First-principles data

Task: estimate the r2SCAN meta-GGA result for the RhAl(110)/O-terminated α-quartz SiO$_2$(0001) coincidence interface with Ti substituted on Al sites (substitutional on Al (0.8 Å from the interface plane, one solute per 1.25 nm²), 10:6 commensurate cells, misorientation 0°, SiO$_2$ strains 0.9% and -1.1%) (remark: not checked against measurements; an idealized interface, with no sites tried inside the SiO2; the partner has distorted).
Answer: segregation energy from a substitutional site in bulk RhAl (negative if bound) -0.88 eV